DFT results

We ran rev-vdW-DF2 on the splitting of Ti(C2H4)(CH3)Cl2* into Ti(CH3)Cl2* and C2H4* on the Al3Ti(110) surface with aluminum as the outermost layer and found that its dTS(Ti-C), breaking bond is 3.90 Å, its rigid-slab imaginary frequency at the first-order saddle point, given as a positive number is 46 1/cm, its net Bader charge on the adsorbate in the activated complex is -2.30 e and its ZPE difference between transition state and initial state is -0.03 eV.

When a Cl atom (bonded to B, and to Si of the surface; one of 3 alike) of intact adsorbed BCl3 on bare β-Si3N4(0001) (coverage 0.67 per nm²) is calculated with HSE06 ΔSCF on r2SCAN+rVV10 geometries (remark: its lab check passed, but had no case like this; the surface is metastable, as it has a lower form; at best metastable, as a reacted form is lower), the BE(Cl 2p3/2) relative to E_vac of the surface prior to adsorption (single-line experimental calibration) is 206.72 eV.

When the reaction of [In(H2O)6]³⁺ with NH2OH in water to yield [In(NH2OH)(H2O)5]³⁺ and H2O (ligand, in any protonation state: hydroxylamine) is calculated with PBE0-D3(BJ)/SMD//B3LYP-D4 with no outer waters (remark: the same calculation in ωB97M-V/SMD missed its lab check; the method's mean absolute error on like measurements is 8.8 log units), the base-10 logarithm of the binding constant K at 25 °C is 4.3.

When one Kr atom in a-SiCN:H with 21 at.% H (modeled as Si46N32C26H28) (lowest-energy interstitial site of one cell, centre 2.36 Å from the nearest pristine host atom, shortest contact with the host Kr···H 2.42 Å) is calculated with rev-vdW-DF2 on r2SCAN+rVV10 geometries (remark: not checked against measurements; the glass is a bond-switching model; bonds of the glass change; counted from a lower form of the glass), the solution energy E_sol (gas-phase reference, negative = bound) is -0.25 eV.

When a surface Al atom (bonded to 6 Ru and 2 Al, and to O of the adsorbate; level with the adsorbate-free surface's top heavy atom) beside reacted SOCl2 (split into OS (on Al and Ru) and 2 × Cl (on Al and Ru)) on RuAl(110) (clean surface) (adsorbed at a surface density of 1.00 × 10¹⁴ per cm²) is calculated with r2SCAN on r2SCAN+rVV10 geometries (remark: other products may be lower), the ground-state QTAIM charge of Al is 2.03 e and the Q_Bader of Al (final state, incl. core-hole charge) is 0.91 e.

We ran ωB97M-V without VV10//ωB97X-D3(BJ) on gaseous Ge(SH)4 (name: tetrakis(sulfanyl)germane) and found that its electric dipole moment is 0.01 D.

We ran PBE0-D3(BJ)/SMD//B3LYP-D4 with 12 explicit outer waters on the aqueous half-reaction [CoF(H2O)5]²⁺ + e⁻ ⇌ [CoF(H2O)5]⁺ (remark: the method's mean absolute error on like measurements is 0.19 V) and found that its E⁰ vs. standard hydrogen electrode is 1.98 V.

We ran rev-vdW-DF2//r2SCAN+rVV10 on the reaction O-[C3H9Si]* + Mo(NMe2)4 → O-Mo(NMe2)3* + [C3H9Si]NMe2 (Mo(NMe2)4 = tetrakis(dimethylamido)molybdenum) at a full inhibitor layer of (dimethylamino)trimethylsilane (bound by SiMe3(NMe2) + H* → SiC3H9* + C2H7N; 2.7 per nm²), less one molecule per cell, on a-Al2O3 slab with 7.2 surface OH per nm² (supercell area of 1.11 nm²) (remark: not checked against measurements; one patch of a glass that a learned potential made; the separated products may be too high; the slab has a lower form) and found that its ΔEr for non-interacting reactants going to non-interacting products is 0.24 eV.

When the Si adatom on Ni/Si-terminated MnP-type NiSi(010) (ideal cut) is calculated with PBEsol + transition-state theory with r2SCAN vibrations (remark: the same calculation in r2SCAN missed its lab check on pure metals' adatoms; its lowest form is Si on Ni's site plus Ni adatom; this ideal face wouldn't be stable in equilibrium), the log10 of the surface-defect hopping diffusivity in cm²/s at 300 °C, parallel to [100] is -9.0.

When a Cl atom (in Cl3Mo; bonded to Mo, and to 3 Mo of the surface) of the adsorbed product of the step MoCl4* → MoCl3* + Cl* (earlier: MoCl5 dissociates at its bond to Cl) on adsorbate-free Mo (110) facet (adsorbed at a surface density of 0.89 × 10¹⁴ per cm²) is calculated with r2SCAN ΔSCF on r2SCAN+rVV10 geometries (remark: its lab check passed, but had no case like this; the product may have lower forms), the Cl 2p3/2 binding energy (referenced to the Fermi level, calibrated to one measured line) is 199.56 eV.

When a single Mo adatom on Ta(110) with W in a quarter of its top layer is calculated with r2SCAN+rVV10 (remark: not checked against measurements; the added element's arrangement is assumed), the adatom migration barrier for hopping in the most favorable direction is 1.220 eV.

When the F adatom on mixed NH2/NH3-terminated GaN(0001), 3:1 NH2:NH3 on the top Ga atoms (adsorbate surface density 0.95 × 10¹⁸ m⁻²) is calculated with r2SCAN+rVV10 (remark: the slab has an unscreened polarization field; at best metastable, as a reacted form is lower in r2SCAN+rVV10), the shortest H-bond distance r(H···F), surface N-H donor is 1.33 Å.